reaction (CH3)2NNH2* → N(CH3)2* + NH2* on Ir(111) precovered with 1.9 (Cp) per nm², 1.61 nm² cell | harmonic transition-state theory on optB88-vdW//rev-vdW-DF2 (remark: the same calculation in rev-vdW-DF2 missed its lab check on clean surfaces' barriers; the layer has a lower arrangement that the search missed; may be too fast, as any rise to the separated fragments isn't counted) | log10 of the forward rate constant in s⁻¹ (200 °C): 9.9 | log10 of the forward rate constant in s⁻¹ (300 °C): 10.4 | log10 of the forward rate constant in s⁻¹ (400 °C): 10.7